Computed values

Calculations on H3PO4-induced splitting of TaO(OH)2-OTaO(OH)2 (Ta2O5 model cluster) at its Ta–O bond under aqueous conditions (microsolvated by 3 extra waters, 1 mol/L etchant, metal binds the entering ligand first) with PBE0-D3(BJ)/SMD//B3LYP-D4 (remark: this method missed its lab check; the change with temperature is unreliable; the metal has fewer neighbors than in many solids, so may react far more easily than its film; the metal may hold too few waters; ωB97M-V's barriers on metals are below measured ones; forms with a further bridge, which can be much lower, were left out) yield a log10 of the Eyring rate per bond in s⁻¹ (80 °C, 1 mol/L of etchant) of 4.2 and a log10 of the Eyring rate per bond in s⁻¹ (160 °C, 1 mol/L of etchant) of 5.7.

With ωB97M-V/C-PCM//B3LYP-D4, we obtain for the aqueous cleavage of the Si-O bond of Si(CH3)(OH)2-OSiH3 (a cluster model of a low-k organosilicate) by acid hydrolysis with H3O⁺ (3 further explicit waters, etchant at 1 mol/L, associative path) (remark: this method missed its lab check; the change with temperature is unreliable; probably too high, as the hydronium must stay beside the bond) a log10 of the Eyring rate per bond in s⁻¹ (80 °C, 1 mol/L of etchant) of -1.6 and a log10 of the Eyring rate per bond in s⁻¹ (160 °C, 1 mol/L of etchant) of -0.7.